Calculated properties

The band of the umbrella of SiH3 bonded to Ge (one mode per cell) at the reacting site after the step SiH3Cl(g) → SiH3* + Cl* (at neighbouring atoms of two dimers in one row (bare Ge and bare Ge)) on otherwise H-covered Si(001)-2×1 (2.4 nm² cell) was studied in PBEsol (remark: not checked against measurements; the product may have lower forms), where its infrared intensity I⊥ (per cell, field perpendicular to the surface plane) equals 110 km/mol.
The band of the bend of OH bonded to Hf (one mode per cell) at the reacting site before the step O-H* + SiMe3(NMe2) → O-SiMe3* + HNMe2 on hydroxylated monoclinic HfO2(-111), with 2.3 terminal OH and 2.3 bridging OH per nm² (1.3 nm² cell) was studied in rev-vdW-DF2 (remark: not checked against measurements), where its infrared intensity I⊥ (per cell, field perpendicular to the surface plane) equals 23 km/mol.
The band of the bend of OH bonded to Al (the lower in wavenumber of 2 such; one mode per cell) on amorphous Al2O3 surface with 7.2 OH groups per nm² (1.1 nm² cell) was studied in rev-vdW-DF2 (remark: not checked against measurements; one small patch, and a learned potential made the glass; less sure, as it couples to atoms that were held), where its infrared intensity I⊥ (per cell, field perpendicular to the surface plane) equals 16 km/mol.
Within r2SCAN+rVV10, the band of the twist of CH2 bonded to C and Si (mixed with the rock of CH3 bonded to C; the higher in wavenumber of 2 such; one mode per cell) at the reacting site after the step O-H* + Si(nPr)(OMe)3 → O-Si(nPr)(OMe)2* + MeOH on amorphous SiO2 surface with 4.1 OH groups per nm² (1.5 nm² cell) (remark: not checked against measurements; one small patch, and a learned potential made the glass; the product may have lower forms) is found to have an infrared intensity I⊥ (per cell, field perpendicular to the surface plane) of 0.9 km/mol.
Within PBEsol, the band of the twist of CH2 bonded to C and S (mixed with the rock of CH3 bonded to C; one mode per cell) at the reacting site after the step EtSH → SEt* + H* (EtSH dissociates at a bond to H) on bare Ru(0001) (1.0 nm² cell) (remark: not checked against measurements; the product may have lower forms) is found to have an infrared intensity I⊥ (per cell, field perpendicular to the surface plane) of 0.0 km/mol.
Within rev-vdW-DF2, the band of the free N-H stretch of weakly hydrogen-bonded NH2 bonded to Al and N (one mode per cell) at the reacting site after the step N2H4(g) → N2H3* + H* (at two bonded surface atoms (bare Al and bare N)) on clean AlN(10-10) (1.2 nm² cell) (remark: not checked against measurements; the product may have lower forms) is found to have an infrared intensity I⊥ (per cell, field perpendicular to the surface plane) of 5.0 km/mol.
Within PBEsol, the band of the rock of NH2 bonded to Hf and Si (one mode per cell) at the reacting site after the step N-HfCl3* + NH3 → N-HfCl2(NH2)* + HCl (earlier: HfCl4 binds at N-H and loses Cl as HCl) on β-Si3N4(0001) covered with NH2 (6.0 nm⁻²) and NH (6.0 nm⁻²) (1.5 nm² cell) (remark: not checked against measurements; the product may have lower forms; less sure, as it couples to atoms that were held; rough, from few k-points) is found to have an integrated IR absorption intensity per cell, summed over both in-plane polarisations of 210 km/mol.
The band of the bend of SiH bonded to two Cl and Si (the higher in wavenumber of 2 such; one mode per cell) at the reacting site after the step SiH2Cl2(g) → SiHCl2* + H* (at the two atoms of one dimer (bare Si and bare Si)) on clean Si0.25Ge0.75(001)-2×1 (2.5 nm² cell) was studied in PBEsol (remark: not checked against measurements; the product may have lower forms), where its infrared intensity I⊥ (per cell, field perpendicular to the surface plane) equals 0.4 km/mol.